Calculated properties

| compound | symmetry | case | theory | surface energy γ [J m-2] |
|---|---|---|---|---|
| L12 Mg3In | - | (110) slab, terminated by half a layer of Mg, with MgIn beneath | r2SCAN | 0.71 |
| AgCuZrTe3 | C2/m | (20-1) slab, Te-terminated, with Te and Zr beneath | r²SCAN+rVV10 | 0.29 |
| KAgF4 | I4/mcm | (112) slab, F-terminated, with 2 F beneath | r2SCAN | 0.27 |
| Y2PtS | Cmcm | (021) slab, Y-terminated, with Pt beneath | r2SCAN | 1.48 |
| Cs2NaMnF6 | C2/m | (11-1) surface, ending in Cs over F | r²SCAN+U | 0.27 |
| SrZn5 | Pnma | (001) slab, Zn-terminated, with Zn and SrZn2 beneath | r2SCAN | 0.99 |
| Ca3AlN3 | P2_1/c | (010) slab, terminated by 2 Ca, with Ca beneath | r2SCAN | 1.33 |
| MgPd5 | Cmmm | (010) slab, terminated by 2 Pd, with MgPd beneath | r2SCAN | 1.66 |
| La2AlSb4 | P-4m2 | (001) slab, terminated by half a layer of Al, with Sb beneath | r²SCAN+rVV10 | 1.10 |
| AuCu3-type YPd3 | - | (111) slab, YPd3-terminated, with YPd3 beneath | r2SCAN | 1.49 |
| BaZnSn2 | Cmcm | (001) slab, BaZnSn2-terminated, with BaZnSn2 beneath | r2SCAN | 0.58 |
| LiYW2O8 | P2/c | (011) slab, O-terminated, with half a layer of Li2O2 and W beneath | r2SCAN | 0.57 |